According to RPBE on r2SCAN geometries, Ta-site Ga in amorphous Ni50Ta50 (site-averaged) (remark: not checked against measurements; a learned potential made the glass; only 2 sites gave a value) has an E_sub with μ_Ga and μ_Ta set to the bulk elements of -0.51 eV. According to r2SCAN, B on Si's site next to C on Si's site in beta-Si3N4 [P63/m] (net spin 1 μB at charge 0 and 0 μB at charge -1, in a metastable form at charge -1) (remark: the pair isn't bound at some charges; such values missed their lab check) has an effective vibrational energy ħΩ of the charge 0 state along the 0/-1 configuration coordinate of 61 meV, a reorganization energy in charge state -1, from the optimized geometry of charge state 0 of 0.88 eV, a Huang-Rhys parameter for charge state -1, from the relaxed geometry of charge state 0 of 12, an effective vibrational energy ħΩ of the charge -1 state along the 0/-1 configuration coordinate of 68 meV and a PL FWHM (0 K, electron capture, initial charge 0) of 0.64 eV. According to HSE06, a substitutional Ce impurity at the Zn site in ZnInGaO4 [R3m] (modeled as ordered, charge state q = +2) (remark: its small supercell probably lowers the symmetry) has a d(Ce–O) for the 5th nearest O atom of 2.44 Å and a bond-stretching force constant k between Ce and its 5th closest O atom of 2.4 eV/Å². According to ωB97X-D3(BJ), WH2(O)F2 + BH3 → WH3(O)F + BH2F (gas-phase ligand exchange) has a ΔSTS (298 K, 1 bar, singlet, step 2 of 2, vs. separated reactants) of -160.5 J/(mol K) and a vibrational zero-point term in H(TS) − H(separated reactants) for elementary step 2 of 2 along the singlet route of 16.8 kJ/mol. At the r2SCAN level, a substitutional C impurity at the N site adjacent to a N vacancy defect in c-BN (charge 0, Cs symmetry, atom: the defect's C, with 4 B as neighbours) shows an on-site IFC along the stiffest principal axis (rest of the lattice fixed) of 49.9 eV/Å², a middle eigenvalue of the on-site force-constant matrix with all other atoms held fixed of 46.1 eV/Å² and an on-site force constant along the softest direction (all other atoms fixed) of 36.7 eV/Å². At the r2SCAN level, tetragonal (P42/nmc) Hf0.5Zr0.5O2 with Ca on 3.12% of the cation sites and Ta on 6.25% of the cation sites (stress-free, one quasi-random Zr15Hf14Ta2CaO64 cell) (remark: not checked against measurements; the tetragonal cell is distorted, and is tetragonal only on average) shows a mean high-frequency relative permittivity of 4.92. According to r2SCAN with a full core hole, an O atom (of a hydroxyl; neighbours In at 2.23 Å (which has 5 O), In at 2.31 Å (5 O), In at 2.38 Å (5 O); H at 0.980 Å; 0.98 Å from the defect) at interstitial H (charge +1; as a hydroxyl; nearest metals In at 2.6 Å, In at 2.7 Å, In at 2.8 Å, In at 2.9 Å and In at 2.9 Å) in non-crystalline In2O3 (spectrum broadened by 1 eV, photon energies calibrated using the experimental ZnO peak) (remark: not checked against measurements; a learned potential made the glass) has an O K-edge XAS peak cross-section (1st of 2 peaks) of 1.05 Mb and an O K-edge XAS intensity at the top of peak 2 of 2 (as a cross section) of 1.01 Mb. According to r2SCAN, an O vacancy with added H near the interface of amorphous Al2O3 on amorphous SiO2 (2.1 Å into the amorphous Al2O3 from interface 1) (remark: one site in one model; the defect moves or rebonds away from this site; includes a wider rearrangement of the stack; not checked against measurements) has an EB, positive when bound, relative to interstitial H 2.1 Å deep in amorphous Al2O3, EF = E_CBM of amorphous Al2O3 of 0.79 eV. At the ωB97M-V/SMD//B3LYP-D4 level, the intermediate in the aqueous cleavage of the Si-O bond of Si(OH)3-OC(O)CH3 (a cluster model of deposited SiO2) by OH⁻ (3 further explicit waters, etchant at 1 mol/L, associative path; at this point: adduct) shows a Si-O Wiberg bond order (bond to the leaving group) of 0.38, an intrinsic atomic orbital partial charge on the central silicon atom of 1.87 e and an IAO-derived partial atomic charge on the O being displaced of -0.65 e. At the r2SCAN molecular dynamics level, a primary P recoil in InP [F-43m] (PKA coordinated by 4 In, 144-atom supercell, 0 K, recoil direction [0.17 -1 0.01], 48° from the direction to a bonded neighbor, impact parameter 1.7 Å with the In atom 4.6 Å ahead) (remark: not checked against measurements) shows an excess energy of the relaxed damaged cell over the undamaged cell following a recoil of 15.7 eV of 4.98 eV and an excess energy of the relaxed damaged cell over the undamaged cell following a recoil of 17.2 eV of 6.11 eV. At the PBEsol on HSE06 geometries level, a substitutional F impurity at the O site adjacent to a substitutional Y impurity at the Al site in α-Al2O3 (charge 0, spin 1/2, about C1 symmetry, nucleus: Al with 5 O at 1.78 to 2.11 Å, 2.73 Å from the atom with the most spin) (remark: this charge is never the stable one; the isotropic part lacks core polarization) shows an isotropic component of the aluminum-27 hyperfine interaction of 716 MHz and an axial part b of the aluminum-27 hyperfine interaction (A∥ = A_iso + 2b) of 29.0 MHz. According to PBEsol, Zr diffusion along the coincidence interface between Cu (111) and Ru (0001) (near-coincidence match 13:12, rotated through 16.1°, Ru layer strained in plane by -2.7% and -2.7%) (remark: the same calculation in r2SCAN missed its lab check; an idealized interface) has an activation energy for diffusion along [-101] (including any defect formation energy) of 1.72 eV, an activation energy for diffusion along [1-21] (including any defect formation energy) of 1.72 eV, a change in diffusion activation energy from bulk to boundary (direction of lowest activation energy) of 0.05 eV and a difference between grain-boundary and bulk activation energies plus segregation energy (lowest-barrier direction) of -1.00 eV. According to r2SCAN with a full core hole, an O atom (neighbours Ga at 1.82 Å (which has 3 O), Ga at 1.89 Å (4 O), Zn at 1.93 Å (3 O); 2.92 Å from the defect) at an O vacancy (charge +2; the missing O was bonded to 2 Ga and 2 Zn; nearest metals Ga at 2.5 Å, Zn at 2.6 Å, Zn at 3.0 Å, Ga at 3.1 Å and Zn at 3.1 Å) in Ga-Zn-O in the amorphous phase (Ga:Zn at. ratio 1:1) (spectrum broadened by 1 eV, photon energies calibrated using the experimental ZnO peak) (remark: not checked against measurements; a learned potential made the glass) has an O K-edge XAS peak cross-section (1st of 2 peaks) of 1.39 Mb and an O K-edge XAS intensity at the top of peak 2 of 2 (as a cross section) of 0.78 Mb. According to r2SCAN ΔSCF on r2SCAN+rVV10 geometries, a C atom (in a molecule with no bond to the surface; bonded to 3 H and Si; 3.2 Å above the adsorbate-free surface's top heavy atom; one of 2 alike) of intact adsorbed SiMe3(OMe) on (2×2)-O_hcp/Ru(0001) at θ_O = 0.25 (coverage = 0.99/nm2) (remark: not checked against measurements) has an initial-state part of the C 1s shift (relative to C bonded to 3 H and Si in gaseous SiMe3(OMe), after adding the adsorbate-free surface's work function) of 1.21 eV. According to r2SCAN on HSE06 geometries, a substitutional Al impurity at the Zr site adjacent to a substitutional W impurity at the Hf site in HfZrO4 [Pc] (polar orthorhombic phase, Hf and Zr in alternate (001) planes, charge -3, spin 1, about C1 symmetry, nucleus: O with 1 Al at 1.83 Å, 1 W at 2.09 Å and 1 Zr at 2.12 Å, 2.09 Å from the atom with the most spin) (remark: in a test radical the isotropic part was over 25% off the all-electron value) has an isotropic hyperfine interaction with the oxygen-17 nucleus of -9.95 MHz and an anisotropic part b of the ¹⁷O hyperfine interaction (A∥ = a_iso + 2b) of -4.40 MHz. At the HSE06 level, a substitutional B impurity at the Al site adjacent to a N self-interstitial in wurtzite AlN (charge 0, spin 1/2, about Cs symmetry, nucleus: Al with 4 N at 1.86 to 1.88 Å, 2.93 Å from the atom with the most spin) (remark: the isotropic part lacks core polarization) shows an isotropic component of the aluminum-27 hyperfine interaction of -10.3 MHz and an axial part b of the aluminum-27 hyperfine interaction (A∥ = A_iso + 2b) of 0.51 MHz. At the r2SCAN ΔSCF on r2SCAN+rVV10 geometries level, an F atom (in C4F4; bonded to C; F-C 1.34 Å; one of 2 alike) of reacted hexafluorobutadiene (split into C4F4 (on Hf and O) and 2 × F (on Hf)) on bare m-HfO2(001) surface (coverage = 0.95/nm2) (remark: not checked against measurements; the surface is metastable, as it has a lower form; other products may be lower) shows a core-level F 1s binding-energy shift (relative to F bonded to C in gaseous C4F6, a weighted mean over 6 such atoms) of -1.57 eV, an initial-state part of the F 1s shift (relative to F bonded to C in gaseous C4F6, a weighted mean over 6 such atoms) of -0.16 eV and a final-state (screening) part of the F 1s shift (relative to F bonded to C in gaseous C4F6, a weighted mean over 6 such atoms) of -1.41 eV. At the r2SCAN+rVV10 level, the etch step (*O)3SiF + CH3F(g) → (*O)2SiF2 + *OCH3 (CH3F breaking the Si-O back bond) on a-SiO2 with F at an areal density of 4.1 × 10¹⁴ cm⁻² (Si site with initial bond lengths Si-F 1.56 Å and Si-O 1.61, 1.62, 1.64 Å, breaking the 1.61 Å bond, 1.45 nm² cell) (remark: one patch of a glass that a learned potential made; one site of one small amorphous model; other bonds change too; the surface is metastable, as it has a lower form) shows a Δμ⊥ per cell (initial surface → adsorbed products, outward positive) of 0.14 e Å. At the HISS level, Ti on Si's site next to interstitial H in 4H-SiC [P63mc] (on the quasi-cubic site of Si, net spin 0 μB at charge +1 and 1 μB at charge 0) (remark: one charge is never the lowest (negative U); such values missed their lab check) shows a vertical optical emission energy, conduction band to defect, charge +1 before capture of 0.79 eV, a vertical photoionization energy for electron emission from charge state 0 of 2.21 eV, a vertical emission energy for radiative hole capture at charge state 0 of 1.47 eV and a Franck-Condon photoionization energy for hole release from charge +1 of 2.89 eV. According to rev-vdW-DF2, the reaction Ti(CH3)* → Ti(CH2)* + H* on Si/Ti-terminated Ti5Si3(0001) (remark: this method puts whole depositions too far uphill; the program warned about an electronic state) has a reaction energy relative to isolated adsorbed species, without coadsorbate interactions of -0.92 eV. According to PBEsol on rescaled r2SCAN geometries, an added carbon atom in amorphous W2C (in one cell, at the highest saddle of the easiest endless path, with nearby atoms C 1.90, C 1.91, W 2.04, W 2.07, W 2.16, W 2.21, W 2.48 Å away, without zero-point energy) (remark: not checked against measurements; exchange with the host's own atoms wasn't searched, and may be easier; for H in metallic glasses such barriers are mostly above the measured ones; a learned potential made the glass) has a solution energy plus diffusion barrier per atom, from diamond of 1.99 eV and an energy barrier to diffusion E_diff of 2.36 eV. According to r2SCAN + Landauer transport, the Ir2Si-terminated MnP-type IrSi(101) / 7.3 O atoms per nm² / Ir2Si-terminated MnP-type IrSi(101) junction (stacking from bottom to top, close-packed rows parallel, leads aligned) (remark: this method missed its lab check on sharp joins of pure metals; an idealized interface; may not be converged; a lower structure may exist) has an AR of 12.0 fΩ m², a ⟨R⟩, average electron reflection probability of 74.7 % and a specific Landauer conductance (per unit area) of 0.06209 ×10¹⁵ S/m². At the RPBE on r2SCAN+rVV10 geometries level, a short-circuited Mo(110)/wurtzite Al0.67Sc0.33N(0001)/Mo(110) capacitor (8 cation planes thick, ordered alloy with zigzag chains of the rarer cation, bcc Mo strained to fit the film, single domain, with In in place of all the outermost cations at its top interface) (remark: not checked against measurements; an interface reacted; such voltages were far off in lab checks, mostly with the wrong sign) shows a V_built-in (top-electrode minus bottom-electrode electron barrier, zero electric displacement) of 0.14 V. At the HSE06 level, C on O's site in MgO [Fm-3m] (net spin 0 μB at charge +6 and 1 μB at charge +5) (remark: it has rearranged away from the named sites; one charge is never the lowest (negative U); an unsure charge correction; such barriers missed their lab check, and real ones can be far lower) shows a Marcus electron-capture barrier, q = +6 of 2.11 eV, a classical barrier for hole capture at charge state +5 (configuration-coordinate diagram) of 0.58 eV and a Marcus-theory energy barrier to hole capture, initial charge +5 of 0.52 eV.